neutral P atom interacting with a neutral Ni atom in vacuum, lowest potential curve found, separated-atom asymptote set to zero | scalar-relativistic ωB97M-V (remark: not checked against measurements) | interaction energy (0.2 Å apart) 8010.6 eV | interaction energy (0.25 Å apart) 5046.3 eV | interaction energy (0.3 Å apart) 3295.2 eV | interaction energy (0.35 Å apart) 2230.5 eV | interaction energy (0.4 Å apart) 1548.8 eV | interaction energy (0.45 Å apart) 1105.5 eV